With GGA-PBEsol, we obtain for tetragonal B2NP (I-42d, #122) (at 3 GPa) a lowest optical phonon frequency at Γ (imaginary shown as negative) of 392.2 cm⁻¹, a Tr(κL)/3 at 300 K of 240.9 W m-1 K-1, a basal-plane (⊥ c) lattice thermal conductivity at T = 300 K of 249.4 W m-1 K-1, a c-axis component of the lattice thermal conductivity tensor at 300 K of 224.0 W m-1 K-1 and an average κL at 300 K (isotopically pure) of 259.8 W m-1 K-1.
Calculations on rhombohedral SeTe5Zr3 (R3, #146) with rVV10 yield a lowest optical phonon frequency at Γ (imaginary shown as negative) of 65.59 cm⁻¹.
Calculations on Zr2TiCu (P4/mmm) (+3% biaxial strain in the (100) plane, other dimensions held) with r2SCAN meta-GGA yield a lowest optical phonon frequency at Γ (imaginary shown as negative) of 104.3 cm⁻¹.
With PET-MAD-S 1.6 (machine-learned potential), we obtain for orthorhombic AsCu4P3Ra2 (Amm2, #38) a lowest optical phonon frequency at Γ (imaginary shown as negative) of 28.14 cm⁻¹.
Calculations on orthorhombic CrNb5 (Cmmm, #65) (-3.6% biaxial strain in the (010) plane, other dimensions held) with SevenNet-l3i5 (machine-learned potential) yield a lowest optical phonon frequency at Γ (imaginary shown as negative) of 103.1 cm⁻¹.
Calculations on MgZn5O6 (P-3m1) (at 12 GPa) with GGA-PBEsol yield a lowest optical phonon frequency at Γ (imaginary shown as negative) of 76.08 cm⁻¹, an ε∞ (isotropic average) of 4.791, a directionally averaged long-wavelength refractive index of 2.189 and a linear birefringence (e-ray index minus o-ray index) of -0.023.
Calculations on orthorhombic CrHf2N3 (Immm, #71) (+1.5% biaxial strain in the (001) plane) with GGA-PBEsol yield a lowest optical phonon frequency at Γ (imaginary shown as negative) of 134.0 cm⁻¹.
With r2SCAN meta-GGA, we obtain for zinc-blende GaN (F-43m) (+2% biaxial strain in the (110) plane) a lowest optical phonon frequency at Γ (imaginary shown as negative) of 513.4 cm⁻¹, a Tr(κL)/3 at 300 K of 167.4 W m-1 K-1 and an average κL at 300 K (isotopically pure) of 231.1 W m-1 K-1. Experimentally, unstrained GaN (P63mc) has a thermal conductivity of 195 W/(m K).